Crystal	Symmetry	System	Theory	Remark	Result
a-In-Zn-O (cation ratio In:Zn = 1:5)	-	O atom (neighbours Zn at 1.92 Å (which has 4 O), Zn at 1.94 Å (4 O), Zn at 2.04 Å (4 O), Zn at 2.11 Å (5 O)), melt-quench model no. 5, without defects, 1 eV smearing, energy calibration from the experimental ZnO peak position	LAK with a full core hole on r²SCAN geometries	not checked against measurements; a learned potential made the glass	O K-edge XANES peak height (absolute cross section, peak 1 of 2) 1.04 Mb; O K-edge absorption cross section at the 2nd of 2 peaks 0.43 Mb
a-In-Ga-O (cation ratio In:Ga = 2:1)	-	O atom (bonded to 2 In and 2 Ga; 3.33 Å from the defect) at an O vacancy holding one H (charge +1; as H on metal; the missing O was bonded to 4 In; nearest metals In at 2.1 Å, In at 2.1 Å, In at 2.4 Å, In at 2.5 Å and Ga at 3.4 Å)	LAK on r²SCAN geometries	such values missed their lab check; a learned potential made the glass	C_Q(¹⁷O) 3.23 MHz
a single Fe adatom at an A step (with a square microfacet) of Pd(111)	-	-	r²SCAN+rVV10	this method missed its lab check on barriers; the adatom is metastable, as it's lower once it enters or rearranges the surface; the slab's magnetism may be an artefact	energy barrier for adatom hops across the upper terrace 0.120 eV; energy barrier for hops parallel to the step, at its lower edge 0.586 eV; step-edge crossing barrier for a downward hop, referenced to the adatom at the upper edge 0.769 eV; ΔEES for the hopping mechanism, ETS(descent) − ETS(terrace) 0.787 eV; descent saddle-point energy for the exchange mechanism, relative to the upper-edge adsorption site 0.080 eV; Ehrlich–Schwoebel barrier for exchange (step-descent saddle energy minus terrace saddle energy) 0.098 eV
amorphous HfO2/monolayer WS2 stack	-	Hf atom (bonded to 5 O at 1.92 to 2.17 Å; 2.3 Å from the defect's centre; 6.7 Å into the amorphous HfO2 from the interface) at an O vacancy (charge 0; 5.2 Å into the amorphous HfO2 from the interface) in a stack	PBEsol ΔSCF on HSE06+D3(BJ) geometries	atoms' shifts narrowly missed their lab check; one small model of the interface; the frozen core made Hf's shifts 21% too large in test molecules	EB(Hf 4f, with defect) − EB(Hf 4f, same atom without defect) -0.52 eV; initial-state Hf 4f binding energy shift relative to the same atom in the defect-free structure -0.21 eV; Hf 4f chemical shift due to final-state effects, relative to the same atom in the defect-free system -0.31 eV
AlH2 adsorbate on Al/Cu-terminated η2-CuAl(001) slab (axes b < c < a)	-	-	r²SCAN+rVV10//rev-vdW-DF2	the same calculation in rev-vdW-DF2 missed its lab check	formation energy with respect to solid Al and gas-phase H2 -0.52 eV
rhodium (Rh)	Fm-3m	Cu-O pair (Cu on Rh's site and interstitial O), supercell of 108 sites, pair distance 4.20 Å, 1 shared host neighbour, O with 4 neighbouring Rh	PBEsol on rescaled r²SCAN geometries	not checked against measurements	Eb (positive if bound) 0.054 eV
gaseous Sb(SiMe3)Cl2	-	name: dichloro(trimethylsilyl)antimony	ωB97X-D3(BJ)	-	zero-point energy correction 3.125 eV
reaction Co(CO)4* → Co(CO)3* + CO* on Co/Si-terminated CoSi(100) precovered with 2.6 N(CH3)2 per nm²	-	in-plane cell area 1.17 nm²	harmonic transition-state theory on RPBE//rev-vdW-DF2	the barrier may be too high, as the path starts above the reactants' lowest state; the saddle is mainly another motion than the bond's breaking; may be too fast, as any rise to the separated fragments isn't counted	log10 of the reactive sticking coefficient at 300 °C, neglecting site blocking by the layer -5.1
zircon-type ZrSiO4	-	interstitial F atom (F_i), most stable configuration on the diffusion path	PBEsol	a rival form or path lies close; not checked against measurements	lowest principal value of the elastic dipole tensor for q = +1, EF = E_VBM (positive = expansive) 3.4 eV; P2 (principal elastic dipole components ordered P1 ≤ P2 ≤ P3, positive = expansive), q = +1, EF = E_VBM 12.9 eV; maximum principal elastic dipole, charge +1, EF − E_VBM = 0 (positive for expansion) 17.7 eV
tantalum carbide (TaC)	Fm-3m	free-standing 2.23 nm thick (100) film, 10-atomic-layer film with current flowing along [001] at 300 K	PBEsol on rescaled r²SCAN geometries	not checked against measurements	G_ball/W (ΔEF = -0.2 eV) 23.9 G₀/nm; G_ball/W (ΔEF = -0.1 eV) 24.6 G₀/nm; G_ball/W (ΔEF = +0.1 eV) 27.0 G₀/nm; G_ball/W (ΔEF = +0.2 eV) 31.1 G₀/nm
GaF3(01-12) at its fivefold site	-	ligand transfer F* + TiCl4 → Cl* + TiFCl3, which hands Cl to a top Ga atom (originally bonded to 5 F), 2.01 nm² cell	rev-vdW-DF2//r²SCAN+rVV10	r2SCAN+rVV10 missed its lab check on barriers; a more strongly bound state lies off this path; no saddle was found; the ligand ends on another atom	highest overall barrier between any state and a later state, with the desorption step counted 0.78 eV
a-Ga-Zn-O (cation ratio Ga:Zn = 5:1)	-	Ga atom (bonded to 4 O; 3.76 Å from the defect) at an O vacancy with two H 2.7 and 4.2 Å away (charge +2; as one H on metal and a hydroxyl; the missing O was bonded to 3 Ga; the metals nearest to the vacant site are Ga at 2.0 Å, Ga at 2.1 Å, Ga at 2.4 Å, Ga at 2.8 Å and Ga at 3.4 Å)	HSE06 on r²SCAN geometries	such values missed their lab check; a learned potential made the glass	⁷¹Ga C_Q -9.1 MHz